Simulation summary

Q: What does SOGGA11-X give for TlKBr$_{2}$ (space group R$\bar{3}$m)?
A: The calculated smallest direct gap is 5.644 eV, the shear modulus (Hill average) is 7.51 GPa, the Young's modulus (Hill average) is 19.77 GPa, the elastic constant C11 is 26.99 GPa, the elastic constant C12 is 11.04 GPa and the elastic constant C13 is 15.15 GPa.

Task: estimate the HLE16 result for CdAs$_{2}$S$_{4}$ (space group R$\bar{3}$m).
Answer: calculated smallest direct gap 1.440 eV

Task: estimate the HSE result for Y6IrO12 (space group R-3).
Answer: net moment 0.16 μB/atom

Q: What does LDA give for Ni5In2Bi (space group I4/mmm)?
A: The density of states within about 0.2 eV of the Fermi level is 0.696 states/eV per atom.

Q: What does r²SCAN give for CoS (space group P42/mmc)?
A: The density is 5.132 g/cm³, the mean distance to the nearest neighbour is 2.177 Å, the lattice constant a is 3.106 Å, the lattice constant c is 6.105 Å and the mean distance from the S site to its 4 nearest neighbours is 2.177 Å.
As measured, CoS (amorphous) has a density of 5.45 g/cm³.

Q: What does HSEsol give for SiGe$_{4}$C$_{3}$ (space group I$\bar{4}$2m) (biaxially strained by +1.5% in the (100) plane)?
A: The calculated smallest direct gap is 0.929 eV.

Q: What does BEEF-vdW give for GaBPAs (space group R3m) (biaxially strained by +1.2% in the (0001) plane)?
A: The volume is 17.9 Å³/atom.

Task: estimate the HSE result for CrSiO3 (space group Pmma, no. 51) (moments aligned in the same direction).
Answer: calculated band gap 3.04 eV

Task: estimate the TASK result for CdLaPTe (space group R$\bar{3}$m).
Answer: hole mass (harmonic mean over directions) 1.077 m_e

Task: estimate the HSE result for Nb$_{6}$Ti$_{7}$Li$_{2}$O$_{30}$ (space group P3) (-1.5% strain applied along the [1$\bar{1}$00] axis).
Answer: volume 11.7 Å³/atom

Q: What does HSE06+D3(BJ) give for AsSb (space group P2$_{1}$/m) (remark: doubtful: it includes the strain energy of another functional's geometry)?
A: The energy relative to the C2/m structure is 127.7 meV/atom.

Q: What does r²SCAN give for K$_{4}$HF$_{3}$ (space group Pm$\bar{3}$m)?
A: The mean electron mass is 0.96 m_e.

Task: estimate the HSE result for Bi$_{2}$PbTe$_{2}$Se$_{2}$ (space group P2/m) (+1.5% strain applied along the [100] axis).
Answer: calculated band gap 0.83 eV

Q: What does vdW-DF-cx give for Zr$_{2}$TiV$_{2}$N$_{5}$ (space group R3m) (+1.5% strain applied along the [0001] axis)?
A: The density of states within about 0.2 eV of the Fermi level is 0.510 states/eV per atom.

Task: estimate the GGA-PBEsol result for Hf$_{3}$Si$_{2}$ (space group P4/mbm).
Answer: bulk modulus 152 GPa

Q: What does HSE give for Ag$_{2}$B (space group P6$_{3}$/mmc)?
A: The calculated band gap is 0.00 eV.